{"formula": "LaSH", "sg": "P6̄m2, No. 187", "xc": "SCAN+rVV10", "ΔEf [eV per atom]": -1.86}
{"formula": "Sc₄In₃N₇", "sg": "I4/mmm, No. 139", "case": "I4/mmm-ordered, unlike-pair fraction 19%", "xc": "TPSS", "remark": "doubtful: it includes the strain energy of another functional's geometry", "ΔEf [eV per atom]": -1.04}
{"formula": "Nb6AlGa", "sg": "Pm-3", "xc": "r2SCAN meta-GGA", "ΔEf [eV per atom]": -0.24}
{"formula": "CoNiAg₂", "sg": "P6̄m2, No. 187", "xc": "AM05", "remark": "doubtful: it includes the strain energy of another functional's geometry", "ΔEf [eV per atom]": 0.39}
{"formula": "Zr2Ti2W3N7", "sg": "R3m", "xc": "PET-OMat-S (machine-learned potential)", "ΔEf [eV per atom]": -0.96}
{"formula": "MgZn₄SSe₄", "sg": "I4̄m2, No. 119", "xc": "GGA-PBEsol", "ΔEf [eV per atom]": -0.79}
{"formula": "Ti₄IrZn₃", "sg": "Pmmm, No. 47", "xc": "GGA-PBEsol", "ΔEf [eV per atom]": -0.39}
{"formula": "ZnGa2Po4", "sg": "Ama2", "xc": "r2SCAN meta-GGA", "remark": "doubtful: it includes the strain energy of another functional's geometry", "ΔEf [eV per atom]": -0.26}
{"formula": "CS2", "sg": "P42/mnm", "xc": "r²SCAN+D4", "ΔEf [eV per atom]": 0.20}
{"formula": "Ti₄RuCo₄Ni", "sg": "P4/mmm, No. 123", "xc": "PET-OMat-S (machine-learned potential)", "ΔEf [eV per atom]": -0.38}
{"formula": "MnWC2", "sg": "P63/mmc", "xc": "r2SCAN meta-GGA", "remark": "doubtful: a missing or small moment may come from starting with too little spin, or none", "ΔEf [eV per atom]": 0.11}
{"formula": "Zn₃Be₂S₄Se", "sg": "I4̄m2, No. 119", "xc": "r2SCAN meta-GGA", "ΔEf [eV per atom]": -1.00}